Calculations on S at the coherent Σ3 (112)[1-10] twin STGB of Mo (bcc) (substitutional at Mo site, 8.22 solute atoms/nm²) with DFT-r2SCAN (remark: the solute changed the boundary's structure) yield a shortest S-Mo distance of 2.43 Å, a shortest S-S distance of 2.73 Å, a Bader charge of the S solute of -0.95 e and an expansion normal to the boundary, relative to the clean one of -0.40 Å.